BaAuInGe2 (space group I-4m2) | HSE03 | density of states within about 0.2 eV of the Fermi level 0.221 states/eV per atom
Ta2O5 (space group Cmmm), +1.2% biaxial strain in the (100) plane | r2SCAN | energy relative to the unstrained cell 6.206 meV/atom | mean in-plane stress, positive in tension 5.901 GPa
NaLaRuH6 (space group F-43m), +6.75% shear strain between [001] and [110] | PET-OMAD-S (machine-learned potential) | energy relative to the unstrained cell 3.457 meV/atom | shear stress 1.620 GPa
ZrTiAg (space group I4mm) | MS-B86bl | calculated band gap 0.00 eV